Calculations on the elementary step Ti(NH)F* + H* → Ti(NH)* + HF* on N/Ti-terminated TiN(100) with rev-vdW-DF2 (remark: freeing the products takes more than this barrier; a reactant or product has no intact minimum) yield a Ti-F distance in the transition state (breaking bond) of 3.70 Å, a F-H distance in the transition state (forming bond) of 1.00 Å, a magnitude of the transition state's imaginary frequency (rigid slab) of 69 cm-1, a net Bader charge on the adsorbate in the transition state of -0.03 e and a zero-point correction to the forward barrier of 0.05 eV.